First-principles data

amorphous GaZnO_x (Ga/Zn = 2/1), O atom (bonded to 3 Ga; 3.07 Å from the defect) at interstitial H (charge +1; as a hydroxyl; nearest metals Ga at 2.4 Å, Ga at 2.4 Å, Ga at 2.6 Å, Ga at 2.9 Å and Ga at 2.9 Å) by LAK on r²SCAN geometries (remark: such values missed their lab check; a learned potential made the glass; includes a lasting rearrangement of the glass) → C_Q (e²qQ/h) of ¹⁷O 5.32 MHz
monoclinic P21/c ZrO2 co-doped with Ge (3.12%) and Ce (3.12%) on the cation sublattice, fully relaxed, single Zr30GeCeO64 SQS by HSE06 on r²SCAN+rVV10 geometries (remark: not checked against measurements) → shift of the highest occupied level from its position in the polar Pca2_1 phase, using anion alignment 0.01 eV, ΔE_CBM vs polar Pca21 phase (anion alignment) 0.14 eV
beta-gallium oxide [#12], Li_Ga center, tetrahedrally coordinated Ga site, charge state -2 by r²SCAN + T-matrix (remark: not checked against measurements; the defect's scattering is probably a little low; a charged defect's resonance can depend on the cell's size; the change in the bonds probably reaches beyond the atoms calculated) → first (lowest) phonon-scattering resonance frequency, from phase shifts, whether sharp or broad 5.8 THz
amorphous InGaO_x (In/Ga = 1/2), Ga atom (neighbours O at 1.87, 1.96, 1.97 and 2.00 Å; H at 1.70 Å; nearest metal Ga at 3.04 Å; 1.7 Å from the defect) at an O vacancy holding one H (charge -1; as H on metal; the missing O was bonded to 3 In and 1 Ga; nearest metals Ga at 1.8 Å, In at 2.2 Å, In at 2.4 Å, In at 2.7 Å and Ga at 2.8 Å) by r2SCAN (remark: such values missed their lab check; a learned potential made the glass; metals trap two of the electrons, and in HSE06 such forms are almost never as stable as charge +1; includes a lasting rearrangement of the glass; the sign means little, as η is near 1) → ⁷¹Ga quadrupole coupling C_Q (eQV_zz/h) 8.1 MHz, EFG asymmetry parameter η 0.95